First-principles data

compound	space group	system	functional	remark	result	experiment
HZO (HfZrO4)	P2_1/c, No. 14	-	PBE	-	average bond length from Hf to its 6 closest atoms 2.099 Å	-
ZrVF6 (zirconium vanadium fluoride)	I4/mmm, No. 139	neutral fluorine interstitial (F(i)), 32-atom cell	HSE06	doubtful: the moment doesn't fit the electron count, so bands are partly filled on this k-mesh	calculated largest Eg near the Fermi energy 2.915 eV; calculated electronic gap between occupied and empty levels 0.000 eV; M_tot per cell 0.805 μ_B; maximum spin magnetic moment on a single atom 2.220 μ_B	-
rhenium (Re)	P6_3/mmc, No. 194	(0001) surface plane, 4.5 Å film	WC	-	density of states within about 0.2 eV of the Fermi energy 0.931 states/eV per atom	-
PtSeTe	P3m1, No. 156	-	PET-OMAD-S (machine-learned potential)	-	volume 22.0 A^3/atom	-
InGa2Al3P6 (indium gallium aluminum phosphide)	Cm, No. 8	neutral antisite indium on the gallium sublattice (InGa) (site 2 of 2), 36-atom cell, from the pure elements	PBE+D3	doubtful: it includes the strain energy of another functional's geometry	energy of formation 0.65 eV	-
WReO6 (tungsten rhenium oxide)	Pmma, No. 51	-	PW91	-	density of states within about 0.4 eV of the Fermi energy 0.142 states/eV per atom	-
scheelite lanthanum niobate	-	(001) surface plane, 8.6 Å film	PBEsol	-	VBM depth below vacuum 6.89 eV	-
C54 titanium disilicide	-	(100) surface plane, 4.8 Å film	LDA	-	vacuum work function 4.08 eV	TiSi2 (Fddd): work function 4 eV (approximate mid-value of reported values)